Task: estimate the rev-vdW-DF2//r2SCAN+rVV10 result for the reaction Hf(OiPr)4 → Hf(OiPr)3* + OiPr* (Hf(OiPr)4 = tetraisopropoxohafnium) on amorphous HfO2 with 6.7 OH per 100 Å² of surface (lateral cell area: 2.39 nm²) (remark: r2SCAN+rVV10 missed its lab check on barriers; one patch of a glass that a learned potential made; other bonds change too; the saddle may be that of another motion).
Answer: activation barrier from the adsorbed state 1.54 eV and transition-state energy relative to the separated reactants -1.32 eV

Task: estimate the optB88-vdW//r2SCAN+rVV10 result for the reaction Mo(CO)6 → Mo(CO)5* + CO* at a full inhibitor layer of pyridine (bound by pyridine → C5H4N* + ½ H2; 4.5 per nm²), less one molecule per cell, on bare TiN(100) (1.78 nm² cell) (remark: not checked against measurements; its electronic state is in doubt).
Answer: activation barrier from the adsorbed state 1.18 eV